DFT results

Within HSE, Si on Hf's site near the interface of amorphous HfO2 on amorphous InGaZn4O7 (2.5 Å into the amorphous HfO2 from interface 1, at a site bonded to 7 O) (remark: one site in one model; includes a wider rearrangement of the stack; involves a charge at which the stack's own anions bond to each other; not converged with the cell's size; this method missed its lab check) is found to have a +2/0 trap level above the valence band edge of amorphous InGaZn4O7 of 1.62 eV, a depth of the (+2/0) defect level below the conduction band edge of amorphous InGaZn4O7 of 0.85 eV, a +2/0 trap level above the valence band edge of amorphous HfO2 of 1.40 eV and a depth of the (+2/0) defect level below the conduction band edge of amorphous HfO2 of 4.16 eV.
Within HISS, oxygen interstitial close to the amorphous Al2O3/amorphous InGaZn4O7 interface (5.1 Å inside a-Al2O3 from interface 1, Al coordination number 3 (q = 0) and 3 (q = -2)) (remark: one site in one model; the defect moves or rebonds away from this site; the same calculation in HSE06 missed its lab check) is found to have a 0/-1 trap level above the valence band edge of amorphous InGaZn4O7 of 2.50 eV.